DFT results

According to RPBE//rev-vdW-DF2, MoF₅ on Si/Mo(110) at an Si precoverage of 10.7 atoms/nm² (supercell area of 1.12 nm²) (remark: the same calculation in rev-vdW-DF2 missed its lab check on clean surfaces; a ligand has nearly left the adsorbed molecule) has an adsorption energy (negative if bound) of -1.67 eV.